RPBE//rev-vdW-DF2 gives the reaction Ni(cyclo[CCHCHCHCH])(CH2CHCH2)* → Ni(CH2CHCH2)* + cyclo[CCHCHCHCH]* on Ni/Si-terminated NiSi(010) (axes b < a < c) (remark: an adsorbate's ring lies on the surface, and has nearly left its metal) an activation energy (Ea) relative to the adsorbed reactant state of 0.38 eV.
DFT-HSE06 predicts that the Re_Ga defect in monoclinic IGZO (InGaZnO4) in P2/m (Ga and Zn ordered in rows, charge +1, spin 3/2, about C1 symmetry, nucleus: Re with 5 O at 1.92 to 2.09 Å, part of the defect and with the most spin) has a net spin within the atom's Voronoi cell of 2.213 electrons, a PAW-sphere s spin population of the atom of 0.035 electrons, a local p-channel spin population (PAW-sphere projection) of 0.037 electrons and an atomic d spin population ρd (PAW sphere) of 2.177 electrons.
DD-PBE0 predicts that O_i defect in amorphous In-Ga oxide, cation ratio In:Ga = 1:5 (at a site where it rests at charge 0 as a peroxide ion, with O bonded to Ga at 2.00 Å, Ga at 2.09 Å, and O bonded to Ga at 1.87 Å, Ga at 1.99 Å) (remark: a learned potential made the glass; not checked against measurements, and a related check on crystals missed; one site in one model; includes a lasting rearrangement of the glass) has an E_CBM - E(2−/0) of 1.86 eV and an E(2−/0) - E_VBM of 2.52 eV.
RPBE gives one Mn adatom on strained W(110) (εxx = εyy = +3%) (remark: not checked against measurements; functionals disagree on its spin) an activation energy for adatom hopping along the easiest direction of 0.337 eV.
LDA on r2SCAN+rVV10 geometries gives a free-standing (110) film of 10 cation layers cut from zinc blende (F-43m) GaN (indexed on a 4.5 × 4.5 × 4.5 Å cell, 2×2 cell, with 3 H2O taken up on each face per 57 Å² cell) (remark: not checked against measurements) an energy relative to bulk wurtzite (P63mc) and isolated H2O at 0 K of -8.7 meV per cation and an energy of the crystal that it was cut from relative to the bulk wurtzite (P63mc) phase of 11.4 meV per cation.
B2GP-PLYP-D3(BJ)//ωB97X-D3(BJ) gives the gas-phase ion-pair formation e⁻ + Cr(CO)5(NCMe) → Cr(CO)4(NCMe)⁻ (rearranged) + CO⁺ + e⁻ (NCMe: acetonitrile) (remark: not checked against measurements; spin-contaminated) a 0 K thermochemical threshold energy of 15.00 eV.
HSE06-D3(BJ)//r2SCAN+rVV10 predicts that the reaction Co* + 2 HCl(g) + 2 pyridine(g) → Co vacancy holding 2 H + CoCl2(py)2(g) (py = pyridine) at a top Co atom (originally bonded to 5 O) on bare CoO(100) surface (1.42 nm² cell) (remark: not checked against measurements; a structure isn't fully relaxed) has an energy change of the overall reaction per etched atom of -2.34 eV.
binary-encounter-Bethe (BEB) theory on G0W0 levels//ωB97X-D3(BJ) gives gaseous Al(CF3)2 (name: bis(trifluoromethyl)aluminium) (remark: not checked against measurements) a total electron-impact ionization cross section at 70 eV of 12.1 Å², a total electron-impact ionization cross section at 100 eV of 12.8 Å², a total electron-impact ionization cross section at 200 eV of 11.5 Å², a total electron-impact ionization cross section at 500 eV of 7.53 Å² and a total electron-impact ionization cross section at 1000 eV of 4.77 Å².
r2SCAN ΔSCF on r2SCAN+rVV10 geometries predicts that an I atom (bonded to Si) of intact adsorbed SiH2I2 on hydroxylated monoclinic ZrO2(-111), with 4.5 bridging OH per nm² (coverage 0.75 per nm²) (remark: not checked against measurements; at best metastable, as a reacted form is lower; a bond of the surface opens) has an I 3d5/2 binding energy minus that of I bonded to Si in gaseous SiH2I2 of -3.37 eV, an initial-state contribution to the I 3d5/2 core-level shift relative to I bonded to Si in gas-phase SiH2I2 of -2.09 eV and a final-state component ΔE_final of the I 3d5/2 shift from I bonded to Si in SiH2I2 gas of -1.28 eV.
TASK gives an In vacancy close to the interface between Al2O3 and the In-terminated InP(001) surface (9.4 Å into the InP from interface 2, the lower cation-terminated (001) face of InP against Al2O3, at a site bonded to 4 P) (remark: one site in one model; a metastable level in HSE06; the defect moves or rebonds away from this site; the same calculation in HSE06 missed its lab check) a thermodynamic charge transition level ε(+1/0) referenced to the InP valence band maximum of 1.07 eV, a thermodynamic charge transition level ε(0/-1) referenced to the InP valence band maximum of 1.23 eV and a thermodynamic charge transition level ε(-1/-2) referenced to the InP valence band maximum of 0.53 eV.
HSE06 on r2SCAN geometries gives an In atom (bonded to 6 O; 2.16 Å from the defect) at an O vacancy with one H 4.1 Å away (charge +1; as H on metal; the missing O was bonded to 4 In; the metals nearest to the vacant site are In at 2.2 Å, In at 2.3 Å, In at 2.5 Å, In at 2.7 Å and Zn at 2.9 Å) in amorphous oxide of In and Zn in the atomic ratio 5:1 (remark: such values missed their lab check, which had only other elements; a learned potential made the glass) a ¹¹⁵In NMR quadrupolar coupling parameter C_Q of -331 MHz.
LAK on r2SCAN geometries predicts that an In atom (neighbours O at 2.11, 2.15 and 2.26 Å; H at 1.84 and 1.87 Å; nearest metal In at 3.18 Å; 1.74 Å from the defect) at an O vacancy holding two H (charge 0; as two H on metals; the missing O was bonded to 3 In and 1 Zn; nearest metals In at 1.7 Å, Zn at 2.3 Å, In at 2.4 Å, In at 2.7 Å and In at 3.6 Å) in amorphous oxide of In and Zn in the atomic ratio 1:3 (remark: such values missed their lab check, which had only other elements; a learned potential made the glass) has a ¹¹⁵In NMR quadrupolar coupling parameter C_Q of 235 MHz and an EFG tensor asymmetry of 0.63.